DFT results

When monoclinic Ti2O2(PO4) (C2/m, monoclinic) is calculated with HSE06, the calculated band gap is 1.93 eV.
We ran r2SCAN+rVV10 on Li2GeBr4 (Fdd2) and found that its calculated band gap is 2.75 eV.
We ran HSE06 on monoclinic C2H4N4O2S2 (P21/c, monoclinic) and found that its calculated band gap is 4.25 eV.
We ran HSE06 on Rb2Zn3AcF12 (R-3m) and found that its calculated band gap is 0.00 eV.
We ran HSE06 on orthorhombic K2HI2O6Cl (Pca21, orthorhombic) and found that its calculated band gap is 4.29 eV.
When tetragonal Nb2FePtSn2 (I-42d, tetragonal) is calculated with HSE06, the calculated band gap is 1.09 eV.
When monoclinic CsVP2O7 (P21/c, monoclinic) is calculated with HSE06, the calculated band gap is 3.03 eV.
When RbAgPS3 (C2/m) is calculated with HSE06, the calculated band gap is 2.71 eV.
When cubic Ta4Ni2N (Fd-3m, cubic) is calculated with r²SCAN, the calculated band gap is 0.00 eV.
We ran HSE06 on NiOTe (P4/nmm) and found that its calculated band gap is 0.00 eV.
We ran HSE06 on cubic double perovskite Sr2MnWO6 and found that its calculated band gap is 2.76 eV.
We ran r²SCAN on rhombohedral Ta2Nb3Ru3 (R3m, rhombohedral) and found that its calculated band gap is 0.00 eV.
When triclinic C13H13BrN2O4 (P-1, triclinic) is calculated with HSE06, the calculated band gap is 3.01 eV.
When monoclinic Am2Ti3O8 (C2/m, monoclinic) is calculated with HSE06, the calculated band gap is 0.22 eV.
When orthorhombic ScSn (Cmcm, orthorhombic) is calculated with r²SCAN, the calculated band gap is 0.00 eV.
When orthorhombic UVO5 (Pbcm, orthorhombic) is calculated with HSE06, the calculated band gap is 2.24 eV.
We ran HSE06 on hexagonal Cs2Pd3S4 (P63/mmc, hexagonal) and found that its calculated band gap is 2.36 eV.
We ran r²SCAN on tetragonal Li2InGaS4 (I-4, tetragonal) and found that its calculated band gap is 3.10 eV.
When tetragonal Ag4SeF3 (I4/mmm, tetragonal) is calculated with r²SCAN, the calculated band gap is 0.00 eV.
We ran HSE06 on orthorhombic La2TaO4Cl3 (Pmmn, orthorhombic) and found that its calculated band gap is 5.31 eV.
When monoclinic Ba2ScCl7 (P21, monoclinic) is calculated with HSE06, the calculated band gap is 5.06 eV.
In the lab, Cu2FeSnS4 (I-42m) shows an optical gap of 1.33 eV (powder, solvothermal spheres 0.4-0.6 um, approximate value). We ran HSE06 on stannite CFTS and found that its calculated band gap is 1.52 eV.
When monoclinic ferrous pyrophosphate (C2/m, monoclinic) is calculated with HSE06, the calculated band gap is 3.76 eV.
When rhombohedral Ca2AgRh3O8 (R3m, rhombohedral) is calculated with HSE06, the calculated band gap is 0.84 eV.